DFT results

When Al₈LaBa₃ (R3m) is calculated with r²SCAN (remark: metallic, and in good metals electrons carry most of the heat), the ratio of bulk modulus to shear modulus is 1.35, the P-wave velocity V_P is 4.81 km/s, the shear sound velocity is 2.94 km/s, the Debye velocity is 3.25 km/s, the Debye temperature θ_D is 332 K and the minimum lattice thermal conductivity is 0.70 W m⁻¹ K⁻¹.